Calculated properties

When hcp osmium is calculated with PW91, the calculated band gap is 0.00 eV. Experimentally, Os (P63/mmc) has a band gap of 0 eV (a metal, no gap).
We ran LDA (VWN) on an ultrathin sheet of WSSe and found that its calculated band gap is 1.77 eV.
When tetragonal Cs2CdPbBr6 (P4/mmm) (superlattice with a 2 + 2 repeat) is calculated with HSE06@PBE, the calculated band gap is 0.91 eV.
We ran GGA-PBE on CuAu-I ordered InGaAs2 and found that its calculated band gap is 0.00 eV. In experiments on Ga0.5In0.5As (alloy, F-43m), the band gap is 0.81 eV.
When an ultrathin sheet of cobalt(II) chloride is calculated with HSE, the calculated band gap is 3.56 eV.
When GaAlNAs (P3m1) is calculated with rSCAN, the calculated band gap is 0.00 eV.
When InAlN2 (P3m1) is calculated with GW (G0W0 from PBE), the calculated band gap is 1.75 eV. When Al0.5In0.5N (alloy, wurtzite, P63mc) is measured, the optical gap is 2.56 eV (film, sputtered on sapphire, degenerate n-type 10^20-10^21 cm-3, Burstein-Moss shifted).
When an ultrathin sheet of PtSSe is calculated with LDA, the calculated band gap is 1.45 eV.